Calculated properties

## amorphous TiO₂ with 4.1 OH per 100 Å² of surface, reaction O-[C3H9Si]* + MoCl5 → O-MoCl4* + [C3H9Si]Cl at a full inhibitor layer of (dimethylamino)trimethylsilane (bound by SiMe3(NMe2) + H* → SiC3H9* + C2H7N; 3.4 per nm²), less one molecule per cell,, 1.46 nm² supercell, gas pressure 10 Pa
transition-state theory on rev-vdW-DF2//r2SCAN+rVV10 results
remark: not checked against measurements; from a constrained structure, not a true saddle; one patch of a glass that a learned potential made; the true top may be higher; with estimated vibrations
Arrhenius Ea of the reaction from the adsorbed state at 400 °C: 0.25 eV
common logarithm of the forward reaction rate coefficient (per second, from the adsorbed state) at 400 °C: 11.3
log10(k_−1/s⁻¹) for the reverse step at 400 °C: 9.5
log10 of the reactive uptake coefficient at 400 °C: -2.4

## amorphous HfO₂ with 6.7 OH per 100 Å² of surface, reaction O-H* + HfCp(NMe2)3 → O-Hf(C5H5)(NMe2)2* + HNMe2 (HfCp(NMe2)3 = (cyclopentadienyl)tris(dimethylamido)hafnium) at a full inhibitor layer of acetylacetone (enol) (bound by Hacac + OH* → C5H7O2* + H2O; 3.3 per nm²), 1.19 nm² supercell, gas pressure 10 Pa
transition-state theory on HSE06-D3(BJ)//r2SCAN+rVV10 results
remark: not checked against measurements; a higher saddle may lie on the way; a surface atom is drawn up, over an unknown barrier; an unconfirmed saddle; one patch of a glass that a learned potential made; with estimated vibrations
Arrhenius Ea of the reaction from the adsorbed state at 250 °C: 2.34 eV
common logarithm of the forward reaction rate coefficient (per second, from the adsorbed state) at 250 °C: -14.5
log10(k_−1/s⁻¹) for the reverse step at 250 °C: 5.9
log10 of the reactive uptake coefficient at 250 °C: -27.2

## (101) face of α-cristobalite (SiO₂) bearing 4.9 silicon–hydrogen bonds per square nanometer, reaction Si-H* + MoCl5 → Si-Cl* + MoHCl4, 1.63 nm² supercell, gas pressure 10 Pa
transition-state theory on r2SCAN+rVV10 results
remark: this method missed its lab check on sticking probabilities
Arrhenius Ea of the reaction from the adsorbed state at 250 °C: 0.78 eV
log10 A (s⁻¹), reaction from the adsorbed state, 250 °C: 11.9
common logarithm of the forward reaction rate coefficient (per second, from the adsorbed state) at 250 °C: 4.4
log10(k_−1/s⁻¹) for the reverse step at 250 °C: 1.7
log10 of the reactive uptake coefficient at 250 °C: -9.0

## clean (111) surface of copper, reaction [C4H9S]* + Ta(NMe2)5 → NMe2* + [C4H9S]Ta(NMe2)4 (Ta(NMe2)5 = pentakis(dimethylamido)tantalum) at a full inhibitor layer of butanethiol (bound by BuSH → C4H9S* + ½ H2; 6.1 per nm²), less one molecule per cell,, 1.48 nm² supercell, gas pressure 10 Pa
transition-state theory on rev-vdW-DF2//r2SCAN+rVV10 results
remark: not checked against measurements; a surface atom is drawn up, over an unknown barrier; an inhibitor lifts off the surface, over an unknown barrier; from a constrained structure, not a true saddle; includes a rearrangement of the surface; the top may be a constrained point on the way into the layer; with estimated vibrations
Arrhenius Ea of the reaction from the adsorbed state at 250 °C: 2.53 eV
common logarithm of the forward reaction rate coefficient (per second, from the adsorbed state) at 250 °C: -10.3
log10 of the reactive uptake coefficient at 250 °C: -26.3

## clean (110) surface of tungsten, reaction HfCp(OMe)3 → C8H13HfO3* + H* (by C-H scission; HfCp(OMe)3 = (cyclopentadienyl)trimethoxohafnium) at a full inhibitor layer of (dimethylamino)trimethylsilane (bound by SiMe3(NMe2) → SiC5H14N* + ½ H2; 2.0 per nm²), 1.48 nm² supercell, gas pressure 10 Pa
transition-state theory on r2SCAN+rVV10 results
remark: not checked against measurements; the inhibitors move aside, over an unknown barrier; with estimated vibrations
Arrhenius Ea of the reaction from the adsorbed state at 250 °C: 0.76 eV
log10 A (s⁻¹), reaction from the adsorbed state, 250 °C: 7.1
common logarithm of the forward reaction rate coefficient (per second, from the adsorbed state) at 250 °C: -0.3
log10(k_−1/s⁻¹) for the reverse step at 250 °C: -0.2
log10 of the reactive uptake coefficient at 250 °C: -13.0

## clean (0001) surface of ruthenium, reaction HfCpCl3 → Hf(C5H5)Cl2* + Cl* (HfCpCl3 = trichloro(cyclopentadienyl)hafnium) at a full inhibitor layer of (dimethylamino)trimethylsilane (bound by SiMe3(NMe2) → SiC5H14N* + ½ H2; 1.9 per nm²), less one molecule per cell,, 1.57 nm² supercell, gas pressure 10 Pa
transition-state theory on optB88-vdW//r2SCAN+rVV10 results
remark: not checked against measurements; an unconfirmed saddle; with estimated vibrations
Arrhenius Ea of the reaction from the adsorbed state at 250 °C: 0.24 eV
common logarithm of the forward reaction rate coefficient (per second, from the adsorbed state) at 250 °C: 10.8
log10(k_−1/s⁻¹) for the reverse step at 250 °C: 10.2
log10(r_fwd / s⁻¹) per site at 250 °C, reverse reaction neglected: 4.1

## β-Si3N4(0001) with 6.0 OH and 6.0 NH per nm², reaction O-H* + Ru(EtCp)2 → O-Ru(EtCp)* + EtCpH (Ru(EtCp)2 = bis(ethylcyclopentadienyl)ruthenium) at a full inhibitor layer of bis(dimethylamino)dimethylsilane (bound by SiMe2(NMe2)2 + H* → SiC4H12N* + C2H7N; 2.0 per nm²), 1.50 nm² cell, gas at 10 Pa
transition-state theory on r2SCAN+rVV10 results
remark: not checked against measurements; from a constrained structure, not a true saddle; the slab has a lower form; with estimated vibrations
Arrhenius Ea of the reaction from the adsorbed state at 250 °C: 4.09 eV
log10 A (s⁻¹), reaction from the adsorbed state, 250 °C: 13.2
common logarithm of the forward reaction rate coefficient (per second, from the adsorbed state) at 250 °C: -26.2
log10 of the reactive uptake coefficient at 250 °C: -39.9

## amorphous Al₂O₃ with 7.2 OH per 100 Å² of surface, reaction C6H5S* + H2 → PhSH + H* at a full inhibitor layer of benzenethiol (bound by PhSH + OH* → C6H5S* + H2O; 2.7 per nm²), 1.11 nm² supercell, gas pressure 10 Pa
transition-state theory on rev-vdW-DF2//r2SCAN+rVV10 results
remark: r2SCAN+rVV10 missed its lab check on layers' densities and losses; a higher saddle may lie on the way; includes a surface proton's move; one patch of a glass that a learned potential made; other bonds change too; the reference surface relaxed to a lower form; the slab has a lower form
Arrhenius Ea of the reaction from the adsorbed state at 250 °C: 1.33 eV
common logarithm of the forward reaction rate coefficient (per second, from the adsorbed state) at 250 °C: -1.8

## H-capped silicon (100)-(2×1) surface, one H on each atom of the dimers, reaction Si-H* + MoCp2H2 → Si-MoH2(C5H5)* + CpH (MoCp2H2 = bis(cyclopentadienyl)dihydridomolybdenum), 1.18 nm² supercell, gas pressure 10 Pa
transition-state theory on rev-vdW-DF2//r2SCAN+rVV10 results
remark: this method missed its lab check on sticking probabilities; a higher saddle may lie on the way; a lower path may exist; with estimated vibrations
Arrhenius Ea of the reaction from the adsorbed state at 250 °C: 1.39 eV
common logarithm of the forward reaction rate coefficient (per second, from the adsorbed state) at 250 °C: -0.6
log10(k_−1/s⁻¹) for the reverse step at 250 °C: 10.0
log10 of the reactive uptake coefficient at 250 °C: -14.0

## clean TiN(100) surface, reaction Ru(tmm)(CO)3 → Ru(tmm)(CO)2* + CO* (Ru(tmm)(CO)3 = tricarbonyl(trimethylenemethane)ruthenium) at a full inhibitor layer of butanal (bound by butanal → C4H7O* + ½ H2; 5.6 per nm²), 1.78 nm² supercell, gas pressure 10 Pa
transition-state theory on optB88-vdW//r2SCAN+rVV10 results
remark: not checked against measurements; a higher saddle may lie on the way; from a constrained structure, not a true saddle; its electronic state is in doubt; the inhibitors move aside, over an unknown barrier; with estimated vibrations
Arrhenius Ea of the reaction from the adsorbed state at 250 °C: 2.37 eV
common logarithm of the forward reaction rate coefficient (per second, from the adsorbed state) at 250 °C: -11.5
log10(r_fwd / s⁻¹) per site at 250 °C, reverse reaction neglected: -19.7